{"compound": "monoclinic LuVO₄", "space_group": "C2/c", "system": "vanadium-site tellurium, on 1 of 4 sublattice sites", "method": "r²SCAN+D3(BJ)-ATM", "total spin magnetic moment of the cell [μ_B]": 1, "maximum local spin moment [μ_B]": 0.207}
{"compound": "Hf2CrN3", "space_group": "Immm", "system": "(001) surface, 13.8 Å film", "method": "HSEsol", "density of states within about 0.2 eV of the Fermi energy [states/eV per atom]": 0.179, "spin polarization ratio near the Fermi energy [%]": 15.75, "maximum local spin moment [μ_B]": 2.877}
{"compound": "tetragonal MnCoSn₄", "space_group": "I422", "method": "r²SCAN", "magnetic moment [Bohr magnetons per atom]": 0.72}
{"compound": "orthorhombic In₂GaP₃", "space_group": "Pmn2₁", "system": "neutral phosphorus self-interstitial, pure-element reservoirs, 24-atom supercell", "method": "SevenNet-l3i5 (machine-learned potential)", "E_f [eV]": 2.33}
{"compound": "orthorhombic In₂TeS", "space_group": "Pmn2₁", "system": "(110) facet, t_film = 15.6 Å", "method": "AM05", "E_vac − E_VBM [eV]": 4.90}
{"compound": "tetragonal CdSiAs₂", "space_group": "P-4m2", "system": "silicon-site indium, on 1 of 8 sublattice sites", "method": "PBEsol", "substitutional energy [eV]": -0.44}
{"compound": "Sr3Pd4Bi2Sb2", "space_group": "P-3m1", "system": "Sn substituting for Sb, 16.7% Sn", "method": "optB88-vdW", "density of states within about 0.4 eV of the Fermi energy [states/eV per atom]": 0.418}
{"compound": "monoclinic Sr₂ZnPBi", "space_group": "P2₁/m", "system": "(010) facet, t_film = 4.5 Å", "method": "HSE06", "average nearest-neighbor distance [angstrom]": 2.561, "height difference between the highest and lowest nuclei in the film [angstrom]": 2.640, "shortest interatomic distance d_min [angstrom]": 2.210}
{"compound": "hexagonal AgLaCdF₆", "space_group": "P-6", "method": "PBEsol", "remark": "doubtful", "hole eff. mass (directional harmonic avg.) [m_e]": 8.218}
{"compound": "monoclinic ZnAl₄O₇", "space_group": "C2/c", "system": "neutral hydrogen at an interstitial site, pure-element reservoirs, 48-atom supercell", "method": "TPSS", "remark": "doubtful: it includes the strain energy of another functional's geometry", "E_f [eV]": 2.82}
{"compound": "orthorhombic RuIn₃", "space_group": "Pnma", "system": "(100) facet, t_film = 10.9 Å", "method": "HISS", "remark": "doubtful: it includes the strain energy of another functional's geometry", "surface energy γ [J m⁻²]": 1.38}
{"compound": "hexagonal V₄AuAsN₂", "space_group": "P-6m2", "method": "HSE06", "calculated band gap [eV]": 0.00}
{"compound": "Pd8AgZn2", "space_group": "C2/m", "system": "(100) surface, 19.6 Å film", "method": "PBEsol", "surface energy γ [J m⁻²]": 1.82}
{"compound": "monoclinic AcCN₂F", "space_group": "P2₁/m", "method": "SevenNet-0 (machine-learned potential)", "Hill-averaged shear modulus GH [GPa]": 20.83, "VRH-averaged elastic modulus E [GPa]": 56.59, "VRH Poisson's ratio": 0.358, "polycrystalline longitudinal sound velocity [km s⁻¹]": 3.886, "speed of sound (shear waves, polycrystal) [km s⁻¹]": 1.825, "elastic-constant Debye temperature TD [K]": 246.9}
{"compound": "hexagonal Nb₃S₄", "space_group": "P6₃/m", "system": "sulfur-site oxygen (6-fold site), on 1 of 16 sublattice sites", "method": "MS-B86bl", "remark": "doubtful: it includes the strain energy of another functional's geometry", "substitutional energy [eV]": -0.47}
{"compound": "monoclinic MgInAlO₄", "space_group": "Cm", "system": "neutral aluminum monovacancy (4-fold site), cell size N_atoms = 28", "method": "r²SCAN", "total spin magnetic moment of the cell [μ_B]": 3, "maximum local spin moment [μ_B]": 0.674}
{"compound": "D03-ordered Fe₃Al", "method": "LDA", "density of states within about 0.4 eV of the Fermi energy [states/eV per atom]": 1.186, "spin polarization ratio near the Fermi energy [%]": -4.06, "maximum local spin moment [μ_B]": 2.188, "expt.": "ordered moment = 2.14 μB (for Fe, Fe I site)"}
{"compound": "monoclinic Hf₂ZrTiSe₈", "space_group": "C2/m", "method": "PET-OMAD-S+D3(BJ) (machine-learned potential)", "remark": "without LO-TO splitting", "highest phonon wavenumber at q = 0 (without LO–TO splitting) [cm⁻¹]": 269}
{"compound": "rhombohedral In₇As₄Sb₃", "space_group": "R3", "system": "arsenic-site sulfur (site 2 of 2), on 1 of 8 sublattice sites", "method": "HSE06", "calculated electronic gap between occupied and empty levels [eV]": 0.000}
{"compound": "L10 NiPt", "space_group": "P4/mmm", "system": "nickel-site titanium, on 1 of 16 sublattice sites", "method": "r²SCAN", "lattice constant a [angstrom]": 2.713, "cell length c [angstrom]": 3.594, "average distance from the dopant site to its 12 nearest neighbors [angstrom]": 2.669, "change in cell volume per atom [%]": 0.843}
{"compound": "orthorhombic PdAu", "space_group": "Pmma", "system": "(100) facet, t_film = 9.3 Å", "method": "EAM (force field)", "surface energy γ [J m⁻²]": 1.20}
{"compound": "tetragonal Ir₃RhAl₄", "space_group": "I4/mmm", "system": "(100) facet, t_film = 8.4 Å", "method": "PET-OMAD-S (machine-learned potential)", "surface energy γ [J m⁻²]": 2.05}
{"compound": "KTl2Br3", "space_group": "C2/m", "method": "N12-SX", "calculated widest gap in the density of states around EF [eV]": 3.788, "calculated electronic gap between occupied and empty levels [eV]": 3.788}
{"compound": "rhombohedral GaTe", "space_group": "R-3m", "system": "freestanding sheet, 2L", "method": "LDA", "conduction band minimum below the vacuum level [eV]": 4.31}
{"compound": "tetragonal TiAg₄", "space_group": "I4/m", "method": "EAM (force field)", "C44 [GPa]": 49.58, "VRH Poisson's ratio": 0.365, "polycrystalline longitudinal sound velocity [km s⁻¹]": 3.976, "speed of sound (shear waves, polycrystal) [km s⁻¹]": 1.834, "elastic-constant Debye temperature TD [K]": 238.1}
{"compound": "tetragonal CaMgGe", "space_group": "P4/nmm", "system": "(100) facet, t_film = 13.1 Å", "method": "HSE06", "conduction band minimum below the vacuum level [eV]": 2.98}
{"compound": "rhombohedral MgScAu₄Al₂", "space_group": "R-3m", "system": "neutral gold monovacancy (next to 4 Al, 6 Au, 3 Mg and 1 Sc), cell size N_atoms = 32", "method": "LDA", "density of states within about 0.4 eV of the Fermi energy [states/eV per atom]": 0.415}
{"compound": "cubic Pt₆ZnSb", "space_group": "Fm-3m", "method": "r²SCAN+rVV10", "density of states within about 0.4 eV of the Fermi energy [states/eV per atom]": 0.523}
{"compound": "monoclinic InGa₂PSb₂", "space_group": "Cm", "method": "PET-OMAD-S (machine-learned potential)", "enthalpy of formation [eV/atom]": -0.14}
{"compound": "monoclinic Cs₂TeO₂F₄", "space_group": "C2/m", "system": "(010) facet, t_film = 12.5 Å", "method": "r²SCAN+D4", "conduction band minimum below the vacuum level [eV]": 2.38}
{"compound": "Pb4SnSe4Te", "space_group": "Cm", "system": "(010) surface, 4.3 Å film", "method": "PBEsol", "surface energy γ [J m⁻²]": 0.27}
{"compound": "triclinic LaLu₃W₆O₂₄", "space_group": "P1", "method": "HSE06", "strong optical absorption onset E_onset at 10 μm⁻¹ [eV]": 5.455, "spectral reflectance at 589 nm [%]": 12.34, "589 nm refractive index": 2.083, "imaginary refractive index (589 nm)": 0.000, "193 nm refractive index": 2.683, "imaginary refractive index (193 nm)": 1.031}